Calculated properties

Within DFT-PBEsol, the Pt impurity on the (111) surface of Cu (No. 225) (unreconstructed (557) slab with close-packed, square-faceted steps and 12.4 Å terraces, Pt incorporated into the step edge on Cu lattice sites at 7.6 Å intervals) (remark: converged only to about 0.04 eV) is found to have a change in the work function from the clean surface's of 0.16 eV.